Computed values

Q: What does HSE06 on r2SCAN+rVV10 geometries give for an unsupported 6-cation-layer (001) slab cleaved from ferroelectric o-HfO2 (Pca21) (polar axis c, with 2 × (OH⁻ added on the positive face and H⁺ added on the negative face) per 26 Å² cell, faces named by its polarization as cut) (remark: not checked against measurements; the film left that phase as it relaxed, and what it became depends on the search; sensitive to the arrangement of H; the k-mesh can miss a band edge)?
A: The IE (positive polar face) is 7.43 eV, the ionization energy of the negative polar surface is 7.43 eV, the depth of the conduction band minimum below the vacuum level of the positive polar face is 1.78 eV, the Eea (negatively polarised face) is 1.79 eV and the theoretical VBM–CBM gap (counting any surface states) is 5.64 eV.

Q: What does HSE06 on r2SCAN+rVV10 geometries give for a free-standing (010) film of 4 cation layers cut from polar orthorhombic (Pca21) Hf0.5Zr0.5O2 (polar axis c, Hf and Zr in alternate planes, with 2 H2O taken up on each face per 27 Å² cell) (remark: this method missed its lab check; sensitive to the arrangement of H; the k-mesh can miss a band edge)?
A: The depth of the bulk valence band maximum below the average of the two surface vacuum levels is 7.79 eV.

Task: estimate the r2SCAN+rVV10 result for an unsupported 8-cation-layer (001) slab cleaved from ferroelectric o-ZrO2 (Pca21) (polar axis c, each side gains 2 H2O for every 27 Å² cell, face names follow the film's polarization when cut) (remark: not checked against measurements; the film left that phase as it relaxed, and what it became depends on the search; sensitive to the arrangement of H; the k-mesh can miss a band edge).
Answer: IE (positive polar face) 5.20 eV, ionization energy of the negative polar surface 5.86 eV, depth of the conduction band minimum below the vacuum level of the positive polar face 0.83 eV, Eea (negatively polarised face) 1.50 eV and theoretical VBM–CBM gap (counting any surface states) 4.36 eV